First-principles data

| compound | space group | functional | result |
|---|---|---|---|
| Mg₂VO₃ | Immm | hybrid DFT (HSE06) | max. abs. magnetic moment per V atom (within atomic spheres) 2.19 Bohr magnetons |
| MoOI₂ | C2/m | hybrid DFT (HSE06) | max. abs. magnetic moment per Mo atom (within atomic spheres) 1.03 Bohr magnetons; max. abs. magnetic moment per O atom (within atomic spheres) 0.10 Bohr magnetons |
| Zr11VO24 | P1 | hybrid DFT (HSE06) | max. abs. magnetic moment per V atom (within atomic spheres) 0.76 Bohr magnetons |
| Rb₃NaCo₂Cl₈ | P3̄m1 | hybrid DFT (HSE06) | max. abs. magnetic moment per Co atom (within atomic spheres) 2.58 Bohr magnetons |
| KAgScBr₆ | C2 | hybrid DFT (HSE06) | max. abs. magnetic moment per Ag atom (within atomic spheres) 0.33 Bohr magnetons; max. abs. magnetic moment per Br atom (within atomic spheres) 0.13 Bohr magnetons |
| CsCe₂Se₆ | Immm | hybrid DFT (HSE06) | max. abs. magnetic moment per Ce atom (within atomic spheres) 0.73 Bohr magnetons; max. abs. magnetic moment per Se atom (within atomic spheres) 0.11 Bohr magnetons |
| brownmillerite-type Ca₂MnGaO₅ | Pnma | hybrid DFT (HSE06) | max. abs. magnetic moment per Mn atom (within atomic spheres) 3.31 Bohr magnetons |
| MnIn₂TeO₈ | Cmmm | hybrid DFT (HSE06) | max. abs. magnetic moment per Mn atom (within atomic spheres) 2.65 Bohr magnetons |
| C₁₂H₁₀CuN₆O₃ | P1̄ | hybrid DFT (HSE06) | max. abs. magnetic moment per Cu atom (within atomic spheres) 0.70 Bohr magnetons |
| MgFeSiO₄ olivine | - | hybrid DFT (HSE06) | max. abs. magnetic moment per Fe atom (within atomic spheres) 3.50 Bohr magnetons |
| Mn₃O₂(BO₃) | Pbam | hybrid DFT (HSE06) | max. abs. magnetic moment per Mn atom (within atomic spheres) 4.22 Bohr magnetons |
| ZnVMoO4 | C2/c | hybrid DFT (HSE06) | max. abs. magnetic moment per Mo atom (within atomic spheres) 1.61 Bohr magnetons; max. abs. magnetic moment per V atom (within atomic spheres) 1.54 Bohr magnetons |
| In₂CrCl₂F₂ | P1̄ | hybrid DFT (HSE06) | max. abs. magnetic moment per Cr atom (within atomic spheres) 3.08 Bohr magnetons |
| K₄Cu₃Cl₁₀ | I4/mmm | hybrid DFT (HSE06) | max. abs. magnetic moment per Cu atom (within atomic spheres) 0.70 Bohr magnetons |
| Al₂CrCl₈ | Pca2₁ | hybrid DFT (HSE06) | max. abs. magnetic moment per Cr atom (within atomic spheres) 3.48 Bohr magnetons |
| La₈Cu₃O₁₆ | P1 | hybrid DFT (HSE06) | max. abs. magnetic moment per Cu atom (within atomic spheres) 0.60 Bohr magnetons; max. abs. magnetic moment per O atom (within atomic spheres) 0.10 Bohr magnetons |
| cubic rubidium nickel trifluoride | - | hybrid DFT (HSE06) | max. abs. magnetic moment per Ni atom (within atomic spheres) 1.76 Bohr magnetons |
| NiCrV4O12 | P1 | hybrid DFT (HSE06) | max. abs. magnetic moment per Cr atom (within atomic spheres) 2.44 Bohr magnetons; max. abs. magnetic moment per Ni atom (within atomic spheres) 1.70 Bohr magnetons; max. abs. magnetic moment per V atom (within atomic spheres) 0.70 Bohr magnetons |
| Sr3MnO5 | I4/mcm | hybrid DFT (HSE06) | max. abs. magnetic moment per Mn atom (within atomic spheres) 2.32 Bohr magnetons |
| RaYbCuS₃ | Cmcm | hybrid DFT (HSE06) | max. abs. magnetic moment per Yb atom (within atomic spheres) 0.96 Bohr magnetons |
| NH4NiPO4·6H2O | Pmn21 | hybrid DFT (HSE06) | max. abs. magnetic moment per Ni atom (within atomic spheres) 1.75 Bohr magnetons |
| Fr2AgFeF6 | Fm-3m | hybrid DFT (HSE06) | max. abs. magnetic moment per Fe atom (within atomic spheres) 4.12 Bohr magnetons |
| Cs₂InVI₆ | C2/m | hybrid DFT (HSE06) | max. abs. magnetic moment per V atom (within atomic spheres) 2.06 Bohr magnetons |
| NbSBr | F4̄3m | hybrid DFT (HSE06) | max. abs. magnetic moment per Nb atom (within atomic spheres) 0.42 Bohr magnetons |